| crystal | symmetry | case | functional | enthalpy relative to the R3c phase [meV per atom] |
|---|---|---|---|---|
| BiAlO3 | R3m | at 2.5 GPa | PET-OMAD-S (machine-learned potential) | 12.35 |